Computed values

tetragonal AuNb$_2$ (No. 129), (100) facet, 8.4-Å-thick slab by r2SCAN meta-GGA → vacuum work function 3.71 eV
Au5Sn4 (I4/m), (110) surface, 14.4 Å film by WC → vacuum work function 4.38 eV